Computed values

rutile vanadium dioxide in #136, (100) face, 11.5 Å thick film | revPBE | magnetic moment: 0.33 μB/atom
Cu2TeSe in #156 | DFT (PBEsol) | calculated band gap: 0.00 eV
beta-Si3N4 in P63/m | HSE06@PBE | calculated widest gap near the Fermi level: 5.799 eV | calculated gap between filled and empty levels: 5.799 eV [observed: Si3N4 (amorphous): band gap 5.0 eV (298 K)]
WMoTe4, Bi substituting for Te (next to 2 Mo and 1 W) in a sheet, 1 in 24 | BLYP | work function: 4.54 eV
TiTaSi4 in F222, As substituting for Si (14-fold site), 1 in 24 | MACE-MPA-0 (machine-learned potential) | substitution energy: 0.34 eV
TiIrO4 in #47, phosphorus on the oxygen site (next to 1 Ir and 2 Ti), substituted fraction x = 1/16 | DFT (PBE) | density of states within about 0.4 eV of the Fermi level: 0.328 states/eV per atom
HfZr2TiO8 in #42, nitrogen on the oxygen site (4-fold site), substituted fraction x = 1/16 | DFT (PBE) (remark: doubtful: it includes the strain energy of another functional's geometry) | substitution energy: 4.96 eV
Ti4NbN5 in #71, (001) face, 22.6 Å thick film | DFT (LDA) | work function: 3.12 eV